According to DFT (r2SCAN), Cr1 P2 Ru1 in Cmc2$_1$ has an electron spin polarisation at ε$_F$ of 97 %.